Calculated properties

Within GGA-PBEsol, the bismuth iron aluminum oxide Bi$_2$FeAlO$_6$ (R$\bar{3}$) (+2% biaxial strain in the (0001) plane, other dimensions held) (remark: doubtful) is found to have a directionally averaged hole effective mass (harmonic mean) of 2.217 m0. Within PBE+D3, the gallium aluminum oxide GaAlO$_3$ (R3c) (-3% biaxial strain in the (0001) plane, other dimensions held) is found to have a directionally averaged hole effective mass (harmonic mean) of 1.429 m0. Within r²SCAN, the zinc hafnium oxide ZnHfO$_3$ (Cm) is found to have a directionally averaged hole effective mass (harmonic mean) of 2.722 m0. hexagonal lanthanum oxide (P$\bar{3}$m1) (-2% uniaxial strain along [1-100]) was studied in GGA-PBE (remark: doubtful), where its directionally averaged hole effective mass (harmonic mean) equals 1.636 m0.